In-for-Ge substitution at plane 1, site 3 (2 Ge + 2 Si coordination) in a-Ti0.50(Si,Ge)0.50-on-Si0.5Ge0.5 contact sample 7 by r²SCAN (VASP, relaxed, spin orbit: False) => segregation energy with respect to a bulk site -1.12 eV, shift in the Schottky barrier for electrons 0.385 eV, dopant-induced volume change ΔV 4.86 Å3
Se in a void of the film (site 1, with 7 Si as neighbours) at a contact of amorphous Ti0.50Si0.50 on Si, wide sample 9 by PET-MAD (a learned potential, unrelaxed) => segregation energy with respect to a bulk site 0.925 eV
sample 21 of the contact of amorphous Ti0.50Si0.50 on silicon with Si replaced by As at plane 2, site 1 (4 Si neighbours) by r²SCAN (our DFT code, unrelaxed) => segregation energy with respect to a bulk site -0.616 eV, shift in the Schottky barrier for electrons -0.457 eV
P-for-Ge substitution at plane 2, site 1 (2 Ge + 2 Si coordination) in a-Ti0.50(Si,Ge)0.50-on-Si0.5Ge0.5 contact sample 2 by PET-MAD (a learned potential, unrelaxed) => segregation energy with respect to a bulk site -0.0303 eV
Ga for Si in plane 3 (site 4, with 4 Si as neighbours) at a contact of amorphous Ti0.50Si0.50 on Si, sample 14 by HSE06 (our DFT code, unrelaxed) => segregation energy with respect to a bulk site -1.03 eV, shift in the Schottky barrier for electrons 0.416 eV
Ge-site S impurity in the a-Ti0.62(Si,Ge)0.38 contact layer on Si0.5Ge0.5 (sample 1, site 10, coordination shell: 8 Ti, 1 Si) by PET-MAD (a learned potential, unrelaxed) => segregation energy with respect to a bulk site -2.48 eV
Sn in a void of the film (site 2, with 2 Ti and 6 Si as neighbours) at a contact of amorphous Ti0.33Si0.67 on Si, sample 3 by PET-MAD (a learned potential, unrelaxed) => segregation energy with respect to a bulk site 1.01 eV
In-doped a-Ti0.50Si0.50/Si contact sample 23 (dopant on Si site 4, layer 2, coordination: 2 Ti + 3 Si) by PET-MAD (a learned potential, unrelaxed) => segregation energy with respect to a bulk site -1.23 eV
Se_Ge at the a-Ti0.50(Si,Ge)0.50/Si0.5Ge0.5 interface (wide sample 2, plane 1, site 7, neighbors: 3 Ti, 1 Ge, 2 Si) by r²SCAN (VASP, relaxed) => segregation energy with respect to a bulk site -1.92 eV, shift in the Schottky barrier for electrons -0.0172 eV, dopant-induced volume change ΔV 5.42 Å3
sample 9 of the contact of amorphous Ti0.50Si0.50 on silicon with Si replaced by B at plane 4, site 1 (4 Si neighbours) by r²SCAN (VASP, relaxed) => segregation energy with respect to a bulk site -0.984 eV, shift in the Schottky barrier for electrons 0.530 eV, dopant-induced volume change ΔV -12.5 Å3
Sn-doped a-Zr0.50Si0.50/Si contact sample 2 (dopant on Si site 2, layer 2, coordination: 1 Zr + 4 Si) by r²SCAN (VASP, relaxed, force limit: 0.01) => segregation energy with respect to a bulk site -0.443 eV, shift in the Schottky barrier for electrons -0.0142 eV, dopant-induced volume change ΔV 8.83 Å3
As for Ge in the film (site 5, with 3 Ti and 2 Si as neighbours) at a contact of amorphous Ti0.33(Si,Ge)0.67 on Si0.5Ge0.5, sample 3 by PET-MAD (a learned potential, unrelaxed) => segregation energy with respect to a bulk site -0.714 eV